parawollastonite-type cadmium metasilicate, -1% uniaxial strain along [010]
functional: GGA-PBEsol
energy difference ΔE with respect to the unstrained lattice: 0.643 meV per atom
longitudinal stress in uniaxial tension (+) or compression (−): -1.609 GPa

cadmium selenide (P42/mnm, No. 136), +4.5% biaxial strain in the (100) plane
functional: r²SCAN
remark: doubtful: two programs disagree under PBEsol
energy difference ΔE with respect to the unstrained lattice: 17.27 meV per atom

scandium indium oxide Sc3InO (Pm-3m, No. 221), +1.5% uniaxial strain along [111]
functional: SevenNet-0 (machine-learned potential)
energy difference ΔE with respect to the unstrained lattice: 0.884 meV per atom
longitudinal stress in uniaxial tension (+) or compression (−): 1.115 GPa

HgAgSI (Pmma, No. 51), +1.6% biaxial strain in the (001) plane
functional: r²SCAN
energy difference ΔE with respect to the unstrained lattice: 1.113 meV per atom
half-trace of the in-plane stress tensor (compression negative): 0.402 GPa

KBa2BiO5 (Immm), -1.5% biaxial strain in the (010) plane
functional: LAK
energy difference ΔE with respect to the unstrained lattice: 5.164 meV per atom
half-trace of the in-plane stress tensor (compression negative): -2.584 GPa

vanadium tungsten germanide VW4Ge3 (I4/mcm, No. 140), -0.75% biaxial strain in the (001) plane
functional: GGA-PBEsol
energy difference ΔE with respect to the unstrained lattice: 2.639 meV per atom
half-trace of the in-plane stress tensor (compression negative): -3.816 GPa

Pb4SnSTe4 (I4/mmm), -0.8% uniaxial strain along [001]
functional: PET-OMAD-S (machine-learned potential)
energy difference ΔE with respect to the unstrained lattice: 0.774 meV per atom
longitudinal stress in uniaxial tension (+) or compression (−): -0.993 GPa

φ-AgIn2 (I4/mcm), -0.75% uniaxial strain along [001]
functional: GGA-PBEsol
remark: doubtful: the k-mesh, or the interpolation on it, may be too coarse
energy difference ΔE with respect to the unstrained lattice: 0.464 meV per atom
longitudinal stress in uniaxial tension (+) or compression (−): -0.382 GPa

Mo4Ir2PtAg (Pmm2), +2.25% biaxial strain in the (001) plane
functional: SevenNet-0 (machine-learned potential)
energy difference ΔE with respect to the unstrained lattice: 14.74 meV per atom
half-trace of the in-plane stress tensor (compression negative): 6.617 GPa

potassium rhenium bromide KReBr6 (R-3, No. 148), -3% biaxial strain in the (0001) plane, other dimensions held
functional: PET-OMat-S (machine-learned potential)
energy difference ΔE with respect to the unstrained lattice: 4.122 meV per atom
half-trace of the in-plane stress tensor (compression negative): -0.689 GPa

sodium nickel oxide Na2NiO2 (Immm, No. 71), -1.5% biaxial strain in the (100) plane
functional: GGA-PBEsol
energy difference ΔE with respect to the unstrained lattice: 3.251 meV per atom
half-trace of the in-plane stress tensor (compression negative): -2.692 GPa

potassium tin arsenide K2SnAs2 (Ibam, No. 72), -0.8% uniaxial strain along [010]
functional: CHGNet 0.3.0+D3(BJ) (machine-learned potential)
energy difference ΔE with respect to the unstrained lattice: 0.110 meV per atom
longitudinal stress in uniaxial tension (+) or compression (−): -0.143 GPa

tin platinum selenide Sn2PtSe6 (C2/m, No. 12), +2% biaxial strain in the (001) plane, other dimensions held
functional: rev-vdW-DF2
energy difference ΔE with respect to the unstrained lattice: 5.733 meV per atom
half-trace of the in-plane stress tensor (compression negative): 1.851 GPa

SnPb4S2Te3 (I4mm), -1.6% biaxial strain in the (001) plane
functional: r²SCAN
energy difference ΔE with respect to the unstrained lattice: 6.482 meV per atom
half-trace of the in-plane stress tensor (compression negative): -2.095 GPa

RuIn3 intermetallic (P42/mnm, No. 136), +3% biaxial strain in the (110) plane, other dimensions held
functional: PET-OMat-S+D3(BJ) (machine-learned potential)
energy difference ΔE with respect to the unstrained lattice: 24.20 meV per atom
half-trace of the in-plane stress tensor (compression negative): 5.373 GPa

ZrVCu2Ga4 intermetallic (P4mm, No. 99), -1.5% uniaxial strain along [100]
functional: PET-OMat-S (machine-learned potential)
energy difference ΔE with respect to the unstrained lattice: 0.925 meV per atom
longitudinal stress in uniaxial tension (+) or compression (−): -1.272 GPa

PtF4 (I41md), +1.5% uniaxial strain along [110]
functional: GGA-PBEsol
energy difference ΔE with respect to the unstrained lattice: -0.430 meV per atom
longitudinal stress in uniaxial tension (+) or compression (−): 0.356 GPa

SrCF (C2/m, No. 12), -3% biaxial strain in the (001) plane
functional: r²SCAN
energy difference ΔE with respect to the unstrained lattice: 11.39 meV per atom
half-trace of the in-plane stress tensor (compression negative): -3.391 GPa

Pb4SSe2Te (C2/m, No. 12), +0.75% biaxial strain in the (001) plane
functional: PET-OMAD-S (machine-learned potential)
energy difference ΔE with respect to the unstrained lattice: 0.908 meV per atom
half-trace of the in-plane stress tensor (compression negative): 0.573 GPa

Cd4Pd2GaAl intermetallic (P-6m2, No. 187), -2.4% biaxial strain in the (0001) plane
functional: SevenNet-l3i5 (machine-learned potential)
energy difference ΔE with respect to the unstrained lattice: 10.71 meV per atom
half-trace of the in-plane stress tensor (compression negative): -3.826 GPa

YPd5Al4 intermetallic (P4/mmm, No. 123), +1.5% uniaxial strain along [100], other dimensions held
functional: HISS
remark: doubtful: differences from other cells or methods may come from unequal k-meshes, smearings or other settings
energy difference ΔE with respect to the unstrained lattice: 1.813 meV per atom
longitudinal stress in uniaxial tension (+) or compression (−): 2.231 GPa

Pd2Pt7AuAg intermetallic (Cm, No. 8), -0.5% biaxial strain in the (010) plane
functional: MACE-MPA-0 (machine-learned potential)
energy difference ΔE with respect to the unstrained lattice: 0.370 meV per atom
half-trace of the in-plane stress tensor (compression negative): -0.771 GPa

calcium tungsten nitride Ca3W2N6 (I4/mmm, No. 139), +2% biaxial strain in the (001) plane, other dimensions held
functional: PET-OMat-S (machine-learned potential)
energy difference ΔE with respect to the unstrained lattice: 12.15 meV per atom
half-trace of the in-plane stress tensor (compression negative): 6.935 GPa

bismuth yttrium indium oxide Bi2YInO6 (Pc, No. 7), +2.4% biaxial strain in the (001) plane, other dimensions held
functional: GGA-PBEsol
energy difference ΔE with respect to the unstrained lattice: 12.78 meV per atom
half-trace of the in-plane stress tensor (compression negative): 5.802 GPa